r²SCAN gives a Zn atom (neighbours O at 1.93, 1.99, 1.99, 2.12 and 2.45 Å; nearest metal Zn at 2.86 Å; 5.49 Å from the defect) at an O vacancy holding one H (charge 0; as H on metal; the missing O was bonded to 1 In and 3 Ga; nearest metals Ga at 1.7 Å, In at 2.2 Å, Ga at 2.3 Å, Ga at 2.4 Å and Ga at 3.0 Å) in amorphous mixed oxide of indium, gallium and zinc in the atomic proportions 1:3:2 (remark: not checked against measurements; a learned potential made the glass; the isotropic part lacks core polarization; this form is never the stable one in HSE06) a Fermi contact term a_iso for ⁶⁷Zn of 7.5 MHz, a principal ⁶⁷Zn hyperfine coupling constant of smallest magnitude of 6.9 MHz, a principal ⁶⁷Zn hyperfine coupling constant of intermediate magnitude of 7.0 MHz and a principal value of A(⁶⁷Zn) with the largest magnitude of 8.5 MHz.
r2SCAN+rVV10 predicts that an inhibitor layer of thiophene (bound by thiophene → C4H3S* + ½ H2) on clean TiN(100) (inhibitor coverage 0.6 nm⁻² (molecules), 1.78 nm² cell) (remark: its electronic state is in doubt; this layer may not form) has an electronic work function (eWF) of 3.08 eV.
PBEsol ΔSCF on r2SCAN+rVV10 geometries gives an F atom (in C2F3O2; bonded to C; accepting an H bond from O; one of 3 alike) of the adsorbed product of the step OH* + CF3COOH → O2CCF3* + H2O on hydroxyl-covered (0001) face of alpha-Al2O3 bearing 15.3 bridged OH groups per square nanometre (coverage = 0.73/nm2) (remark: its lab check passed, but had no case like this; the product may have lower forms) a F 1s core-level binding energy (CLBE, from the surface's pre-adsorption vacuum level, aligned to one measured peak) of 692.47 eV.
PBEsol ΔSCF on r2SCAN+rVV10 geometries predicts that a surface Ga atom (bonded to 3 O, and to O of the adsorbate; 0.2 Å below the adsorbate-free surface's top heavy atom) beside reacted acetylacetone (enol) (split into C5H7O2 (on Ga) and H (on O)) on β-Ga2O3 (010) surface without adsorbates (coverage = 0.73/nm2) (remark: its lab check passed, but had no case like this; the surface is metastable, as it has a lower form; other products may be lower) has a Ga 2p3/2 core-level shift with respect to the substrate line of -0.08 eV.
GGA-PBEsol gives wurtzite-type GaN with indium substituted on 33.3% of the cation sites ((0001) film, ε_xx = ε_yy = -1%, single SQS cell (Ga32In16N48), lowest unconstrained switching pathway found, 48 f.u. switched) (remark: not checked against measurements) a polarisation switching barrier of 108.6 meV per formula unit.
harmonic transition-state theory on optB88-vdW//rev-vdW-DF2 gives SiOC(CH3)(CHC(CH3)(O))* → acac* + Si* on the Ni(111) surface (acac: acetylacetonate) (remark: the same calculation in rev-vdW-DF2 missed its lab check on barriers) a log10 of the forward rate coefficient in s⁻¹ at 200 °C of 6.4, a log10 of the forward rate coefficient in s⁻¹ at 300 °C of 7.6, a log10 of the forward rate coefficient in s⁻¹ at 400 °C of 8.4 and a log10 of the reverse rate coefficient in s⁻¹ per surface site at 300 °C, for unit coverages of the reacting species of 10.4.
a collision-limit estimate on PBE0-D3(BJ) gives the gas-phase reaction ReCp(CO)2(N2) → ReCp(CO)(N2) + CO (remark: not checked against measurements; a ground state's spin is unsure) an upper limit of log10 k∞ (k∞ in s⁻¹) at 200 °C of -14.3, an upper limit of log10 k∞ (k∞ in s⁻¹) at 300 °C of -8.6 and an upper limit of log10 k∞ (k∞ in s⁻¹) at 400 °C of -4.6.
B2GP-PLYP-D3(BJ)//ωB97X-D3(BJ) predicts that the gas-phase dissociative ionization e⁻ + CoCp(CO)(PH3) → Co(CO)(PH3) + Cp⁺ + 2 e⁻ (remark: not checked against measurements; spin-contaminated) has a thermodynamic threshold energy at 0 K of 11.91 eV.
rev-vdW-DF2 gives NH2NH adsorbed on Ru(10-15) a net atoms-in-molecules (AIM) charge of the adsorbate of -0.28 e, a ΔΦ upon adsorption (1 adsorbate per 1.35 nm²) of -0.65 eV and a highest harmonic vibrational frequency of the adsorbate of 3369 1/cm.
optB88-vdW//rev-vdW-DF2 gives CH2CCH_ad → CHCCH_ad + H_ad on PtSi (011) (Si-terminated, axes b < a < c) (remark: not checked against measurements) a reaction energy E_rxn, non-interacting separate adsorbates of -0.44 eV.
LAK on r2SCAN geometries predicts that a Ga atom (bonded to 4 O at 1.81 to 1.91 Å) (the 3rd highest in coupling of 3 such) in low-density non-crystalline InGaZnO4 (mass density 4.75 g/cm³) (pristine, quenched model 6) (remark: such values missed their lab check; a learned potential made the glass) has a ⁷¹Ga QCC (C_Q) of -15.6 MHz.
transition-state theory on r2SCAN+rVV10 predicts that the reaction Si-Si + HF → Si-F + H-Si of one molecule with one Si-Si bond in a-SiOₓ (x = 1.75, Si40O70 model) (representative site, bond length 2.32 Å, first shell of attacked Si: 3 O + 1 Si, first shell of leaving Si: 2 O + 2 Si at 106°, 106°, 117° to the bond) (remark: not checked against measurements; the glass is a bond-switching model; other bonds change too; no tunnelling or back reaction) has a pre-exponential factor including the ZPE term at 25 °C (log10 of the value in s⁻¹) of 14.5, a log10(k/s⁻¹) at 400 °C, with the molecule already next to the bond of -0.4, a common logarithm of the rate per bond in s⁻¹ at sorption equilibrium with 1 bar of gas at 400 °C of -7.5, a pre-exponential factor including the ZPE term at 400 °C (log10 of the value in s⁻¹) of 13.5, a log10(k/s⁻¹) at 900 °C, with the molecule already next to the bond of 5.3 and a common logarithm of the rate per bond in s⁻¹ at sorption equilibrium with 1 bar of gas at 900 °C of -1.8.
ωB97M-V//ωB97X-D3(BJ) predicts that the gas-phase dissociation nPrNH2⁺ → CH3CH2CH2NH⁺ (rearranged) + H (parent molecule: propylamine) (remark: not checked against measurements) has a dissociation energy at 0 K of 0.71 eV.
r2SCAN+rVV10 gives initially bare MgO(100), after adsorbing 5.7 HBr per nm² (1.41 nm² cell) (remark: a rebuilt layer, which a real surface needn't reach; from a provisional projection) a mean ICOHP per Br-Mg bond, added Br with 2 Mg neighbors of -1.42 eV and a mean BO(Br–Mg) by ICOBI, added Br bonded to 2 Mg of 0.21.
rev-vdW-DF2 predicts that HF adsorbed on the Rh (211) facet has a F–H bond length in the adsorbate of 0.96 Å.
r2SCAN + transition-state theory with r2SCAN vibrations gives Al4Ca (I4/mmm) (at stoichiometry) (remark: this method missed its lab check on diffusion in compounds; a lower path may exist) an E_a of Al net-transport diffusivity (not tracer) at 300 °C, ∥ c of 1.00 eV, a log10 D_Al (cm²/s) at 100 °C, ∥ c, net transport, not tracer of -16.2, a log10 D_Al (cm²/s) at 300 °C, ∥ c, net transport, not tracer of -11.6, a log10 D_Al (cm²/s) at 400 °C, ∥ c, net transport, not tracer of -10.2, a pre-exponential factor of the net-transport (non-tracer) diffusion coefficient of Al along the c axis of 0.002 cm²/s and a V_a of D_Al parallel to the c-axis (net-transport diffusivity, not tracer) of -0.05 atomic volumes.
GGA-PBEsol predicts that diffusion of the Al vacancy along the metastable form of the coincidence interface of IrAl(110) with O-terminated α-quartz SiO2(0001) (matched at 10:6 surface cells, rotated by 0°, SiO2 strained by 1.4% and -0.6%) (remark: the same calculation in r2SCAN missed its lab check; an idealized interface; the clean interface may be only metastable) has a diffusion barrier along [001] of 3.41 eV, a diffusion barrier along [1-10] of 3.29 eV, an excess migration barrier over bulk for the easiest direction of 0.84 eV and a migration barrier in the easiest direction minus the bulk's, plus the segregation energy of 1.61 eV.
PBE0-D3(BJ)//ωB97X-D3(BJ) predicts that the gas-phase dissociation TiF2(OH)2 → TiF(OH)2 + F (remark: not checked against measurements) has a 0 K bond dissociation energy of 5.64 eV.
r²SCAN gives an O atom (bonded to 3 In; 3.51 Å from the defect) at an O vacancy (charge +2; the missing O was bonded to 4 In; nearest metals In at 2.3 Å, In at 2.5 Å, In at 2.6 Å, In at 2.7 Å and Zn at 3.2 Å) in amorphous InZnO_x (In/Zn = 5/1) (remark: not checked against measurements; a learned potential made the glass; without the cell's charged background, about 0.2 eV higher per unit of positive charge; with the core hole its sign may differ) an initial-state O 1s core-level shift (CLS) from the mean O binding energy in the defect-free film of -0.33 eV and an O 1s binding energy shift without final-state effects, relative to the same atom in the absence of the defect of -0.01 eV.
ωB97M-V//ωB97X-D3(BJ) predicts that SiCl2(OSiH3)⁻(g) → SiCl(OSiH3)⁻(g) + Cl(g) (remark: not checked against measurements) has a dissociation energy at 0 K of 4.85 eV.
rev-vdW-DF2//r2SCAN+rVV10 gives the etch step (*Br)2(*O)2HfBr2 → the surface without it + HfBr4(g) (HfBr4 leaving; once the site has reacted with 4 HBr) on bare amorphous HfO2 surface (1.19 nm² slab cell) (remark: not checked against measurements; a lower path may exist; it's only for a move to another site; one patch of a glass that a learned potential made; other bonds change too; the saddle may be that of another motion) a max_(i<j) (E_j − E_i) along the reaction path, including desorption of 2.16 eV.
PBEsol ΔSCF on r2SCAN+rVV10 geometries predicts that a Hf atom (bonded to 3 N and 5 C, and to Si of the surface) of intact adsorbed HfCp(NMe2)3 on clean Si(100)-p(2×2) surface with asymmetric dimers (coverage = 0.85/nm2) (remark: its lab check passed, but had no case like this; partly dissociated, with a bond stretched by over 18%; its calibration, in a metal, may not carry over; less sure, as electrons probably drifted into a level that the hole pulls down; less sure for a transition metal in a compound) has a Hf 4f7/2 core-level binding energy (CLBE, from the surface's pre-adsorption vacuum level, aligned to one measured peak) of 21.24 eV.
HSE predicts that H_O (one H on an O site) in amorphous In2O3 (9 sites averaged, 4 In around the site) (remark: a learned potential made the glass; not checked against measurements; in r2SCAN it would probably ionise first at some sites) has a lowest activation energy for one-step transfer of H from metal to oxygen forming OH, charge +1 of 1.30 eV.
harmonic transition-state theory on rev-vdW-DF2 gives the reaction CH3CH(CH2)NCHCNC(CH2)CH3* → CH3C(CH2)NCCHN* + CH3CHCH2* on Ni-terminated δ-Ni2Si(100) (axes b < a < c) (remark: this method missed its lab check on barriers) a log10 of the forward rate coefficient in s⁻¹ at 200 °C of 2.1, a log10 of the forward rate coefficient in s⁻¹ at 300 °C of 4.3, a log10 of the forward rate coefficient in s⁻¹ at 400 °C of 5.8 and a log10 of the reverse rate coefficient in s⁻¹ per surface site at 300 °C, for unit coverages of the reacting species of -0.9.